Calculated properties

La₉Co₂Sn₃ [P3̄m1], neutral missing La atom (13-fold site), supercell size: 28 atoms / HSE06 / D(E) averaged from about 0.4 eV below to about 0.4 eV above EF: 0.616 states/eV per atom
Hf₄FeP [P4/mcc], As incorporated on the P sublattice, 1 of 4 replaced / PBEsol / D(E) averaged from about 0.4 eV below to about 0.4 eV above EF: 0.952 states/eV per atom